Simulation summary

[PBEsol] CdZnS2 (space group P-4m2), neutral O interstitial, 32-atom cell, from the pure elements: defect formation energy = 0.13 eV
[HSE06] Al1 Ga2 Hf2 (space group Fdd2), neutral nitrogen interstitial (N_i), 30-atom supercell, referenced to the pure elements (remark: doubtful: it includes the strain energy of another functional's geometry): defect formation energy = -0.36 eV
[HSE06] Mg1 Pt2 Sc3 (space group Pmc21), neutral magnesium-on-platinum antisite defect (Mg_Pt) (next to 4 Mg and 5 Sc), 24-atom supercell, referenced to the pure elements (remark: doubtful: it includes the strain energy of another functional's geometry): defect formation energy = 3.62 eV
[r2SCAN] Bi2 Hf6 Si1 (space group P31m), neutral hafnium monovacancy (V_Hf) (11-fold site), 27-atom supercell, referenced to the pure elements: defect formation energy = 1.24 eV
[PBEsol] Co12 Mo1 Nb1 Ta2 (space group C2), neutral cobalt monovacancy (V_Co) (site 3 of 6), 32-atom supercell, referenced to the pure elements: defect formation energy = 2.18 eV
[PBEsol] Al4 Ga1 In3 N8 (space group Cm), neutral aluminum monovacancy (V_Al) (site 3 of 4), 32-atom supercell, referenced to the pure elements (remark: doubtful: the cell isn't fully relaxed): defect formation energy = 8.87 eV
[PBEsol] Cr1 Mn1 Nb2 (space group Fm-3m), neutral manganese monovacancy (V_Mn), 32-atom supercell, referenced to the pure elements (remark: doubtful): defect formation energy = 2.49 eV
[PBEsol] La3ScSn12 (space group P4/mmm), neutral Sn vacancy (site 3 of 5), 32-atom cell, from the pure elements: defect formation energy = 1.05 eV
[MACE-MPA-0+D3(BJ) (machine-learned potential)] BiSbSe3 (space group Pmn21), neutral O interstitial, 40-atom cell, from the pure elements: defect formation energy = -0.85 eV
[r2SCAN] In1 Ti3 (space group Pm-3n), neutral titanium monovacancy (V_Ti), indium-rich, 32 atoms/cell: defect formation energy = 1.80 eV
[MACE-MPA-0 (machine-learned potential)] LiLaC2O6 (space group C2/c), neutral Li-on-La antisite, 40-atom cell, from the pure elements: defect formation energy = 7.18 eV
[LDA] Bi10 Te3 (space group R-3m), neutral bismuth monovacancy (V_Bi) (site 2 of 5), bismuth-rich, 52 atoms/cell (remark: doubtful: it includes the strain energy of another functional's geometry): defect formation energy = 1.90 eV
[PBEsol] Mg1 S1 Se3 Zn3 (space group P3m1), neutral zinc monovacancy (V_Zn) (next to 4 Se), 32-atom supercell, referenced to the pure elements (remark: doubtful): defect formation energy = 3.33 eV
[r2SCAN+SOC] CdSnAsSb (space group I212121), neutral Cd-on-Sb antisite, 32-atom cell, from the pure elements (remark: doubtful: it includes the strain energy of another functional's geometry): defect formation energy = 1.18 eV
[r2SCAN+D3(BJ)] Pt3 Se10 Zr2 (space group P-3m1), neutral platinum monovacancy (V_Pt) (site 2 of 2), 45-atom supercell, referenced to the pure elements: defect formation energy = 3.68 eV
[r2SCAN] Pt2 Y3 Zn9 (space group C2/m), neutral zinc monovacancy (V_Zn) (8-fold site), 28-atom supercell, referenced to the pure elements: defect formation energy = 1.37 eV
[r2SCAN] Al3 Co4 Ga1 (space group Pmmm), neutral aluminum monovacancy (V_Al) (site 1 of 2), 32-atom supercell, referenced to the pure elements: defect formation energy = 3.37 eV
[r2SCAN+SOC] Bi3 Cu1 Hf2 (space group P-4m2), neutral bismuth self-interstitial (Bi_i), 24-atom supercell, referenced to the pure elements (remark: doubtful: it includes the strain energy of another functional's geometry): defect formation energy = 0.87 eV
[r2SCAN+SOC] Mg9In2Al (space group P4/mmm), neutral Al-on-In antisite, 48-atom cell, from the pure elements (remark: doubtful: it includes the strain energy of another functional's geometry): defect formation energy = 0.52 eV
[r2SCAN] Mg1 Sc3 Se8 Y3 (space group R-3m), neutral scandium monovacancy (V_Sc), 30-atom supercell, referenced to the pure elements: defect formation energy = 1.39 eV
[r2SCAN] Fe2 Pd7 (space group Fmmm), neutral hydrogen interstitial (H_i), iron-rich, 27 atoms/cell: defect formation energy = 0.21 eV
[PBEsol] Au1 Pt2 Sc3 (space group P4/mmm), neutral gold-on-scandium antisite defect (Au_Sc) (8-fold site), 24-atom supercell, referenced to the pure elements: defect formation energy = 1.22 eV
[PBEsol] Sc3Zr3MnAs2 (space group P31m), neutral Mn-on-Sc antisite, 27-atom cell, from the pure elements: defect formation energy = 1.90 eV
[r2SCAN] Cu1 Pb1 Se3 Yb1 (space group Cmcm), neutral lead-on-ytterbium antisite defect (Pb_Yb), 36-atom supercell, referenced to the pure elements: defect formation energy = 4.06 eV
[LDA] I6 Li2 Te1, neutral lithium monovacancy (V_Li) in a sheet, 63-atom supercell, referenced to the pure elements (remark: doubtful: it includes the strain energy of another functional's geometry): defect formation energy = 3.65 eV
[r2SCAN] La4IrPdTe2 (space group P2/m), neutral Ir vacancy, 32-atom cell, from the pure elements: defect formation energy = 1.99 eV
[MACE-MPA-0 (machine-learned potential)] Al10 Nb3 Ti3 (space group Cmmm), neutral aluminum monovacancy (V_Al) (next to 6 Al, 2 Nb and 4 Ti), 32-atom supercell, referenced to the pure elements: defect formation energy = 2.21 eV
[r2SCAN] Cs2MnF2Cl4 (space group I4/mmm), neutral F vacancy, 36-atom cell, from the pure elements: defect formation energy = 2.89 eV
[PBEsol] Nb1 Ni7 (space group P-6m2), neutral nickel monovacancy (V_Ni) (site 3 of 3), niobium-rich, 24 atoms/cell: defect formation energy = 1.57 eV
[PBEsol] Pb5 Se7 Sn2 (space group Immm), neutral tin-on-selenium antisite defect (Sn_Se) (site 4 of 4), 28-atom supercell, referenced to the pure elements: defect formation energy = 2.43 eV
[PBEsol] Au5Cu3 (space group Cmmm), neutral Cu vacancy (next to 10 Au and 2 Cu), 32-atom cell, Au-rich: defect formation energy = 0.46 eV
[MS-B86bl] In2PSb (space group Ima2), neutral Sb vacancy (site 2 of 2), 32-atom cell, from the pure elements (remark: doubtful: it includes the strain energy of another functional's geometry): defect formation energy = 1.56 eV